{"formula": "NbP", "sg": "Fdd2", "case": "S substituting for P, under +0.75% of biaxial strain in the (110) plane, 5.56% S", "xc": "PBEsol", "lattice constant a [Å]": 4.669, "lattice constant b [Å]": 4.726, "lattice constant c [Å]": 11.39, "mean distance from the doped site to its 6 nearest neighbours [Å]": 2.525, "change in volume per atom [%]": -0.142}
{"formula": "NaAgCl₂", "sg": "#123", "case": "(110) face, t_film = 8.3 Å", "xc": "PBEsol", "ionization energy [eV]": 5.05}
{"formula": "rock-salt SnTe", "sg": "Fm-3m", "case": "(110) surface, 4.5 Å film", "xc": "HSE06", "electron affinity [eV]": 3.54, "experiment": "SnTe (Fm-3m): electron affinity 4.2 eV (8e+20 carriers per cm³, from Al-Al2O3-SnTe junction, tunnelling)"}
{"formula": "ordered Mg₀.₅Zn₀.₅O", "sg": "#59", "case": "(100) face, t_film = 7.6 Å", "xc": "revTPSS", "electron affinity [eV]": 4.23}